First-principles data

Crystal  Symmetry  Theory  Remark  Mixing energy relative to Nb₂AlMo and Nb₂TaMo in the Fm3̄m structure [meV atom⁻¹]
Nb₈Ta₃AlMo₄  Pm3̄m  PBEsol  doubtful  -17.19